Relaxed structures from a DFT study of HCOO adsorbed on Mo(110) precovered with 2.3 acac per nm²

They can include metastable forms and reference structures, such as a clean host or a free molecule. Learned potentials proposed many of the starting structures, and made any amorphous part.

A slab (C21H29Mo100O10), relaxed in rev-vdW-DF2 with the first 50 atoms held:
160
Lattice="13.6343 0 0 -4.5448 12.8545 0 0 0 25" pbc="T T F"
Mo 0 0 6
Mo 2.727 0 6
Mo 5.454 0 6
Mo 8.181 0 6
Mo 10.907 0 6
Mo -0.909 2.571 6
Mo 1.818 2.571 6
Mo 4.545 2.571 6
Mo 7.272 2.571 6
Mo 9.998 2.571 6
Mo -1.818 5.142 6
Mo 0.909 5.142 6
Mo 3.636 5.142 6
Mo 6.363 5.142 6
Mo 9.089 5.142 6
Mo -2.727 7.713 6
Mo 0 7.713 6
Mo 2.727 7.713 6
Mo 5.454 7.713 6
Mo 8.181 7.713 6
Mo -3.636 10.284 6
Mo -0.909 10.284 6
Mo 1.818 10.284 6
Mo 4.545 10.284 6
Mo 7.272 10.284 6
Mo 0.909 1.286 8.226
Mo 3.636 1.286 8.226
Mo 6.363 1.286 8.226
Mo 9.089 1.286 8.226
Mo 11.816 1.286 8.226
Mo 0 3.856 8.226
Mo 2.727 3.856 8.226
Mo 5.454 3.856 8.226
Mo 8.181 3.856 8.226
Mo 10.907 3.856 8.226
Mo -0.909 6.427 8.226
Mo 1.818 6.427 8.226
Mo 4.545 6.427 8.226
Mo 7.272 6.427 8.226
Mo 9.999 6.427 8.226
Mo -1.818 8.998 8.226
Mo 0.909 8.998 8.226
Mo 3.636 8.998 8.226
Mo 6.363 8.998 8.226
Mo 9.089 8.998 8.226
Mo -2.727 11.569 8.226
Mo 0 11.569 8.226
Mo 2.727 11.569 8.226
Mo 5.454 11.569 8.226
Mo 8.181 11.569 8.226
Mo 2.735 0.015 10.412
Mo 5.465 0.024 10.427
Mo 0.897 5.112 10.436
Mo 11.794 5.136 10.379
Mo 3.65 5.168 10.43
Mo -2.718 7.718 10.448
Mo 2.706 7.688 10.447
Mo 8.177 7.692 10.441
Mo 1.828 10.317 10.434
Mo 7.302 10.309 10.431
Mo 3.662 12.849 10.434
Mo 0.018 0.011 10.473
Mo 10.948 0.005 10.461
Mo 1.83 2.559 10.477
Mo 4.528 2.582 10.48
Mo 7.24 2.567 10.459
Mo 9.999 2.559 10.487
Mo 12.718 2.569 10.476
Mo 6.36 5.143 10.459
Mo 9.092 5.122 10.469
Mo -0.005 7.728 10.489
Mo 5.434 7.72 10.471
Mo -3.632 10.273 10.475
Mo -0.913 10.289 10.495
Mo 4.547 10.274 10.485
Mo 6.424 1.211 12.572
Mo 9.063 1.299 12.605
Mo 0.927 1.399 12.636
Mo -0.012 3.849 12.599
Mo 2.673 4.015 12.637
Mo -0.915 6.301 12.555
Mo 7.229 6.423 12.588
Mo 9.94 6.375 12.601
Mo 4.632 6.457 12.646
Mo 0.94 9.025 12.593
Mo 3.523 8.978 12.639
Mo 6.435 8.978 12.607
Mo 9.11 8.965 12.616
Mo 5.441 11.477 12.634
Mo -2.722 11.575 12.639
Mo -0.034 11.561 12.611
Mo 2.686 11.577 12.617
Mo 3.632 1.238 12.657
Mo 11.818 1.204 12.703
Mo 8.137 3.78 12.656
Mo 5.377 3.862 12.748
Mo 10.956 3.868 12.715
Mo 1.787 6.428 12.668
Mo 8.185 11.551 12.674
Mo -1.897 8.844 12.787
O 5.093 1.825 14.097
O 8.539 5.505 14.061
O -0.332 10.073 14.091
O 4.41 7.908 14.249
O 10.426 1.289 14.308
O 2.352 1.746 14.296
O -1.108 7.429 14.33
O 1.255 7.659 14.332
O 8.662 10.306 14.338
O 3.225 10.397 14.266
C 9.687 3.543 14.48
C 9.81 5.011 14.549
C 0.141 6.88 14.492
C -2.609 10.435 14.495
C -1.278 11.064 14.533
C 5.598 8.55 14.645
C 4.48 10.951 14.621
C -3.884 11.145 14.628
C 10.79 2.603 14.672
C 2.455 3.103 14.669
H 8.652 3.132 14.698
C 5.606 10.007 14.682
C 5.092 3.077 14.765
C 3.773 3.696 14.806
H -2.658 9.351 14.801
H 0.384 3.401 15.241
H 6.466 10.393 15.239
H 3.763 4.632 15.375
H 0.193 6.224 15.373
H 6.495 6.744 15.427
H 0.28 12.182 15.526
H 10.168 6.846 15.626
H 8.446 12.51 15.643
H 3.61 12.689 15.561
C 1.397 3.519 15.661
C 6.363 7.801 15.71
C -0.756 11.855 15.71
H 1.079 0.066 15.803
H 12.461 1.911 15.844
H 6.946 2.659 15.77
C 10.262 5.761 15.78
C 4.352 11.907 15.786
C -4.18 12.087 15.771
C 11.607 2.595 15.94
H 7.355 8.247 15.863
H -1.364 12.755 15.871
C 5.972 3.124 15.983
H 1.532 4.568 15.956
H 11.317 5.556 15.997
H 5.311 12.4 15.997
H 11.988 3.592 16.189
H 6.143 4.166 16.291
H 1.458 2.887 16.569
H -0.77 11.234 16.624
H 9.651 5.47 16.654
H 5.805 7.836 16.666
H 4.022 11.354 16.684
H 9.488 11.546 16.735
H 10.977 2.245 16.779
H 5.506 2.581 16.826

A slab (C21H29Mo100O10), relaxed in rev-vdW-DF2 with the first 50 atoms held:
160
Lattice="13.6343 0 0 -4.5448 12.8545 0 0 0 25" pbc="T T F"
Mo 0 0 6
Mo 2.727 0 6
Mo 5.454 0 6
Mo 8.181 0 6
Mo 10.907 0 6
Mo -0.909 2.571 6
Mo 1.818 2.571 6
Mo 4.545 2.571 6
Mo 7.272 2.571 6
Mo 9.998 2.571 6
Mo -1.818 5.142 6
Mo 0.909 5.142 6
Mo 3.636 5.142 6
Mo 6.363 5.142 6
Mo 9.089 5.142 6
Mo -2.727 7.713 6
Mo 0 7.713 6
Mo 2.727 7.713 6
Mo 5.454 7.713 6
Mo 8.181 7.713 6
Mo -3.636 10.284 6
Mo -0.909 10.284 6
Mo 1.818 10.284 6
Mo 4.545 10.284 6
Mo 7.272 10.284 6
Mo 0.909 1.286 8.226
Mo 3.636 1.286 8.226
Mo 6.363 1.286 8.226
Mo 9.089 1.286 8.226
Mo 11.816 1.286 8.226
Mo 0 3.856 8.226
Mo 2.727 3.856 8.226
Mo 5.454 3.856 8.226
Mo 8.181 3.856 8.226
Mo 10.907 3.856 8.226
Mo -0.909 6.427 8.226
Mo 1.818 6.427 8.226
Mo 4.545 6.427 8.226
Mo 7.272 6.427 8.226
Mo 9.999 6.427 8.226
Mo -1.818 8.998 8.226
Mo 0.909 8.998 8.226
Mo 3.636 8.998 8.226
Mo 6.363 8.998 8.226
Mo 9.089 8.998 8.226
Mo -2.727 11.569 8.226
Mo 0 11.569 8.226
Mo 2.727 11.569 8.226
Mo 5.454 11.569 8.226
Mo 8.181 11.569 8.226
Mo 2.726 0.024 10.438
Mo 1.816 2.556 10.389
Mo 7.277 2.56 10.412
Mo 0.922 5.11 10.447
Mo 11.812 5.142 10.378
Mo 8.172 7.705 10.439
Mo 1.848 10.288 10.42
Mo 7.282 10.293 10.394
Mo 5.458 0.01 10.453
Mo 10.922 0.002 10.477
Mo -0.9 2.571 10.468
Mo 4.547 2.567 10.494
Mo 10.005 2.555 10.474
Mo 3.649 5.126 10.501
Mo 9.11 5.137 10.461
Mo 6.356 5.153 10.452
Mo -2.697 7.732 10.457
Mo 0.005 7.711 10.482
Mo 2.73 7.676 10.461
Mo 5.424 7.723 10.458
Mo -3.612 10.277 10.477
Mo -0.892 10.305 10.469
Mo 4.556 10.267 10.494
Mo 3.641 12.85 10.471
Mo -4.543 12.853 10.495
Mo 7.268 6.457 12.549
Mo 0.906 1.224 12.641
Mo 3.61 1.287 12.595
Mo 9.009 1.286 12.603
Mo 0.075 3.808 12.561
Mo 8.147 3.786 12.643
Mo -0.874 6.344 12.559
Mo 9.989 6.324 12.556
Mo 0.907 9.043 12.568
Mo 6.472 8.97 12.641
Mo 9.06 9.004 12.574
Mo 0.088 11.505 12.558
Mo 2.688 11.555 12.584
Mo 6.37 1.313 12.719
Mo 11.751 1.316 12.731
Mo 2.65 3.808 12.675
Mo 5.573 3.845 12.703
Mo 10.972 3.842 12.679
Mo 1.806 6.449 12.695
Mo 4.576 6.419 12.73
Mo 3.589 8.957 12.674
Mo 5.491 11.447 12.698
Mo -2.646 11.524 12.686
Mo 8.153 11.512 12.665
Mo -1.842 8.945 12.821
O 8.593 5.542 14.034
O 13.208 0.333 14.076
O 3.513 10.478 14.168
O 4.995 0.919 14.252
O 10.354 1.275 14.326
O 4.879 5.004 14.329
O 1.311 7.754 14.318
O 4.401 7.919 14.326
O 10.305 8.896 14.34
O -1.012 7.468 14.351
C 5.149 2.32 14.542
C 3.748 2.931 14.539
C 9.703 3.555 14.452
C 9.857 5.022 14.522
C 0.229 6.933 14.51
C -3.893 11.189 14.457
C -2.829 10.178 14.647
C -3.704 12.653 14.551
C 10.78 2.575 14.651
H 8.666 3.177 14.714
C 3.652 4.387 14.66
C 5.646 8.451 14.706
C 4.743 10.931 14.718
C 5.761 9.889 14.815
H 8.72 10.84 14.782
H 3.069 2.391 15.217
H 0.319 6.285 15.394
H 6.432 6.556 15.417
H 6.636 10.201 15.393
H 10.306 6.846 15.596
H 3.877 12.687 15.612
H 1.195 1.572 15.725
H 2.843 6.103 15.701
C 6.387 7.611 15.723
C 1.308 0.48 15.814
H 12.384 1.781 15.839
H 6.874 1.95 15.8
C 5.928 2.514 15.829
C 2.972 5.02 15.848
C 10.322 5.759 15.754
C 11.662 2.605 15.879
H 12.218 3.549 15.947
H 7.413 7.981 15.86
H -1.27 9.34 15.88
C -1.961 10.193 15.887
H -1.362 11.112 15.938
C 4.549 11.861 15.887
H 2.368 0.262 16.001
H 6.155 3.578 15.987
H 1.99 4.557 16.021
H 11.354 5.48 16.003
H 5.511 12.297 16.193
H 9.672 5.507 16.612
H 0.72 0.139 16.686
H 5.333 2.145 16.686
H 5.859 7.656 16.695
H 4.112 11.313 16.742
H 11.049 2.492 16.792
H 3.592 4.871 16.753
H -2.59 10.13 16.795

A slab (C21H29Mo100O10), relaxed in rev-vdW-DF2 with the first 50 atoms held:
160
Lattice="13.6343 0 0 -4.5448 12.8545 0 0 0 25" pbc="T T F"
Mo 0 0 6
Mo 2.727 0 6
Mo 5.454 0 6
Mo 8.181 0 6
Mo 10.907 0 6
Mo -0.909 2.571 6
Mo 1.818 2.571 6
Mo 4.545 2.571 6
Mo 7.272 2.571 6
Mo 9.998 2.571 6
Mo -1.818 5.142 6
Mo 0.909 5.142 6
Mo 3.636 5.142 6
Mo 6.363 5.142 6
Mo 9.089 5.142 6
Mo -2.727 7.713 6
Mo 0 7.713 6
Mo 2.727 7.713 6
Mo 5.454 7.713 6
Mo 8.181 7.713 6
Mo -3.636 10.284 6
Mo -0.909 10.284 6
Mo 1.818 10.284 6
Mo 4.545 10.284 6
Mo 7.272 10.284 6
Mo 0.909 1.286 8.226
Mo 3.636 1.286 8.226
Mo 6.363 1.286 8.226
Mo 9.089 1.286 8.226
Mo 11.816 1.286 8.226
Mo 0 3.856 8.226
Mo 2.727 3.856 8.226
Mo 5.454 3.856 8.226
Mo 8.181 3.856 8.226
Mo 10.907 3.856 8.226
Mo -0.909 6.427 8.226
Mo 1.818 6.427 8.226
Mo 4.545 6.427 8.226
Mo 7.272 6.427 8.226
Mo 9.999 6.427 8.226
Mo -1.818 8.998 8.226
Mo 0.909 8.998 8.226
Mo 3.636 8.998 8.226
Mo 6.363 8.998 8.226
Mo 9.089 8.998 8.226
Mo -2.727 11.569 8.226
Mo 0 11.569 8.226
Mo 2.727 11.569 8.226
Mo 5.454 11.569 8.226
Mo 8.181 11.569 8.226
Mo 13.63 0.005 10.389
Mo 4.538 2.558 10.445
Mo 3.619 5.122 10.431
Mo 9.074 5.132 10.422
Mo 11.799 5.119 10.426
Mo 5.475 7.681 10.441
Mo -0.906 10.273 10.4
Mo 1.804 10.281 10.418
Mo -0.88 2.577 10.476
Mo 1.817 2.591 10.473
Mo 7.282 2.587 10.459
Mo 10.019 2.554 10.453
Mo 6.364 5.147 10.489
Mo 0.915 5.157 10.454
Mo -0.009 7.707 10.475
Mo 2.747 7.696 10.459
Mo 8.18 7.725 10.468
Mo 10.89 7.711 10.487
Mo -3.626 10.28 10.467
Mo 4.551 10.267 10.488
Mo 7.259 10.301 10.469
Mo 0.936 12.847 10.469
Mo 3.66 12.844 10.497
Mo -1.8 12.853 10.453
Mo 6.353 12.85 10.476
Mo 10.862 3.891 12.549
Mo 3.62 8.988 12.516
Mo -2.653 11.582 12.545
Mo 8.194 11.655 12.534
Mo 1.012 1.186 12.64
Mo 3.658 1.285 12.586
Mo 9.075 1.303 12.622
Mo 2.716 3.805 12.642
Mo 8.282 3.879 12.633
Mo 7.331 6.363 12.647
Mo 10.06 6.474 12.629
Mo 0.904 9.032 12.559
Mo 0.036 11.547 12.638
Mo 6.432 1.321 12.65
Mo 11.944 1.305 12.679
Mo 0.014 3.91 12.685
Mo 5.446 3.855 12.673
Mo -0.872 6.403 12.661
Mo 4.455 6.358 12.671
Mo 1.87 6.487 12.696
Mo 6.383 8.98 12.669
Mo -1.755 9.088 12.693
Mo 9.06 9.101 12.706
Mo 2.76 11.512 12.702
Mo 5.473 11.58 12.861
O 4.9 0.322 14.079
O 12.182 3.316 14.113
O 6.132 7.282 14.099
O 10.421 8.048 14.071
O 1.315 3.416 14.289
O 7.535 4.941 14.298
O 1.392 7.768 14.31
O 8.634 10.535 14.331
O 9.506 0.099 14.391
O 6.312 10.204 14.423
C -2.307 7.016 14.538
C -0.976 7.651 14.476
C 7.579 9.698 14.534
C 1.268 12.154 14.54
C 2.599 12.788 14.471
C 0.299 6.943 14.635
H 7.156 1.031 14.732
C 1.23 2.063 14.693
C 6.315 4.335 14.699
C 5.052 6.648 14.731
H -0.963 8.755 14.745
C 3.883 12.111 14.714
C -0.085 1.467 14.825
C 12.221 2.052 14.751
C 5.139 5.203 14.779
H -0.07 0.518 15.372
H 3.283 1.992 15.379
H 4.316 4.761 15.352
H 4.139 8.478 15.384
H 7.698 9.01 15.387
H 10.278 2.297 15.637
H 9.73 5.983 15.564
H -0.337 11.202 15.616
C 2.277 1.694 15.718
H 7.404 2.77 15.705
H 1.539 5.539 15.701
C 10.78 6.273 15.734
C 0.58 6.061 15.828
C 4.373 7.475 15.779
C 0.732 11.429 15.756
H 2.287 0.609 15.896
C 11.28 1.938 15.916
C 6.526 3.411 15.878
H -0.19 5.29 15.949
H 11.348 5.348 15.902
H 1.254 10.473 15.9
H 5.647 2.77 16.043
H 5.075 10.888 16.043
C 4.093 11.372 16.016
H 3.433 7.008 16.095
H 11.189 0.89 16.233
H 3.322 10.606 16.166
H 10.835 6.899 16.643
H 2.067 2.21 16.675
H 0.621 6.674 16.748
H 5.029 7.602 16.662
H 0.847 12.044 16.668
H 11.652 2.537 16.769
H 6.712 3.997 16.798
H 4.026 12.093 16.853

A slab (C21H29Mo100O10), relaxed in rev-vdW-DF2 with the first 50 atoms held:
160
Lattice="13.6343 0 0 -4.5448 12.8545 0 0 0 25" pbc="T T F"
Mo 0 0 6
Mo 2.727 0 6
Mo 5.454 0 6
Mo 8.181 0 6
Mo 10.907 0 6
Mo -0.909 2.571 6
Mo 1.818 2.571 6
Mo 4.545 2.571 6
Mo 7.272 2.571 6
Mo 9.998 2.571 6
Mo -1.818 5.142 6
Mo 0.909 5.142 6
Mo 3.636 5.142 6
Mo 6.363 5.142 6
Mo 9.089 5.142 6
Mo -2.727 7.713 6
Mo 0 7.713 6
Mo 2.727 7.713 6
Mo 5.454 7.713 6
Mo 8.181 7.713 6
Mo -3.636 10.284 6
Mo -0.909 10.284 6
Mo 1.818 10.284 6
Mo 4.545 10.284 6
Mo 7.272 10.284 6
Mo 0.909 1.286 8.226
Mo 3.636 1.286 8.226
Mo 6.363 1.286 8.226
Mo 9.089 1.286 8.226
Mo 11.816 1.286 8.226
Mo 0 3.856 8.226
Mo 2.727 3.856 8.226
Mo 5.454 3.856 8.226
Mo 8.181 3.856 8.226
Mo 10.907 3.856 8.226
Mo -0.909 6.427 8.226
Mo 1.818 6.427 8.226
Mo 4.545 6.427 8.226
Mo 7.272 6.427 8.226
Mo 9.999 6.427 8.226
Mo -1.818 8.998 8.226
Mo 0.909 8.998 8.226
Mo 3.636 8.998 8.226
Mo 6.363 8.998 8.226
Mo 9.089 8.998 8.226
Mo -2.727 11.569 8.226
Mo 0 11.569 8.226
Mo 2.727 11.569 8.226
Mo 5.454 11.569 8.226
Mo 8.181 11.569 8.226
Mo 0.029 0.027 10.42
Mo -0.88 2.575 10.443
Mo 4.57 2.598 10.427
Mo 7.291 2.572 10.425
Mo 9.993 2.564 10.434
Mo -2.733 7.742 10.435
Mo -0.007 7.734 10.442
Mo 5.467 7.726 10.415
Mo 8.172 7.702 10.444
Mo -0.917 10.294 10.422
Mo 4.553 10.256 10.411
Mo 2.726 0.012 10.471
Mo 5.432 0.017 10.464
Mo 8.166 0.009 10.456
Mo 1.85 2.584 10.459
Mo 0.892 5.131 10.462
Mo 6.366 5.144 10.455
Mo 9.103 5.122 10.476
Mo 11.81 5.141 10.486
Mo 3.606 5.156 10.497
Mo 2.719 7.691 10.494
Mo 1.82 10.28 10.465
Mo 7.279 10.283 10.5
Mo 9.993 10.27 10.459
Mo 6.358 12.839 10.474
Mo 5.501 3.85 12.542
Mo 2.723 11.517 12.54
Mo 11.755 1.186 12.596
Mo 0.896 1.297 12.639
Mo 6.332 1.289 12.643
Mo -0.037 3.736 12.633
Mo 10.905 3.746 12.633
Mo 8.18 3.847 12.637
Mo -0.98 6.377 12.646
Mo 7.232 6.459 12.584
Mo 9.946 6.473 12.639
Mo 3.602 8.933 12.644
Mo -1.771 9.05 12.623
Mo 0.829 8.954 12.624
Mo -0.031 11.545 12.625
Mo 5.28 11.477 12.645
Mo -2.738 11.604 12.589
Mo 8.222 11.552 12.649
Mo 9.054 1.22 12.658
Mo 3.66 1.381 12.708
Mo 2.769 3.944 12.658
Mo 1.71 6.399 12.688
Mo 4.659 6.466 12.679
Mo 6.431 8.996 12.651
Mo 9.109 8.979 12.735
O 1.462 12.487 14.042
O 9.602 4.181 14.23
O 6.192 10.47 14.241
O 9.393 0.002 14.316
O 1.38 0.053 14.32
O -1.302 3.909 14.285
O 2.645 5.379 14.3
O 1.49 7.882 14.29
C 3.758 0.057 14.48
C 7.292 12.686 14.499
C 5.111 0.644 14.56
C 10.596 0.664 14.585
C 2.516 0.819 14.645
C -1.191 5.278 14.628
C 9.795 5.509 14.653
C 3.835 6.031 14.689
C 11.168 6.016 14.677
C 2.737 8.437 14.663
C 7.331 11.193 14.67
H -0.846 11.803 14.71
C 3.839 7.487 14.767
O 9.558 8.857 14.789
O -1.872 9.277 14.776
H 12.644 0.268 15.104
H -2.381 6.92 15.285
H 4.694 7.876 15.329
H 4.843 4.243 15.364
C -2.978 9.112 15.371
H 7.807 5.615 15.455
H 1.849 10.222 15.492
H 1.295 2.271 15.65
H 0.707 5.017 15.635
H 6.707 1.613 15.653
H 9.62 2.234 15.705
C 4.605 5.257 15.73
C 5.677 1.263 15.819
C 10.495 1.575 15.788
C 2.247 1.74 15.811
C -0.263 5.506 15.801
C 8.833 5.89 15.752
C 2.619 9.481 15.751
H 11.388 2.211 15.872
H 3.032 2.498 15.924
H -0.073 6.58 15.939
H 3.576 10.012 15.88
H 5.55 5.759 15.979
H 8.859 6.966 15.96
C 7.791 10.74 16.033
H 5.072 2.12 16.139
H 7.835 9.647 16.09
H 8.782 11.155 16.268
H -2.993 9.195 16.474
H 5.686 0.516 16.634
H 10.397 0.963 16.703
H -0.718 5.101 16.726
H 4.002 5.161 16.654
H 9.08 5.336 16.678
H 2.344 9.007 16.712
H 2.173 1.162 16.751
H 7.075 11.107 16.791
